We ran transition-state theory on r2SCAN+rVV10 on a single F adatom on Cu(100) (remark: this method missed its lab check on barriers; only a scale, as the barrier is under 3 kT) and found that its per-path rate constant for hopping in the lowest-barrier direction at 25 °C is 1.1e+12 s⁻¹, its per-path rate constant for hopping in the lowest-barrier direction at 100 °C is 1.3e+12 s⁻¹, its per-path rate constant for hopping in the lowest-barrier direction at 250 °C is 1.5e+12 s⁻¹ and its per-path rate constant for hopping in the lowest-barrier direction at 400 °C is 1.7e+12 s⁻¹.
When a single Au adatom on Ru(0001), with a full layer of H in fcc hollows is calculated with transition-state theory on RPBE (remark: the same calculation in r2SCAN+rVV10 missed its lab check on barriers; the prefactor is assumed, and may be tenfold off), the per-path rate constant for hopping in the lowest-barrier direction at 25 °C is 6.9e+08 s⁻¹, the per-path rate constant for hopping in the lowest-barrier direction at 100 °C is 5.4e+09 s⁻¹, the per-path rate constant for hopping in the lowest-barrier direction at 250 °C is 6.1e+10 s⁻¹ and the per-path rate constant for hopping in the lowest-barrier direction at 400 °C is 2.5e+11 s⁻¹.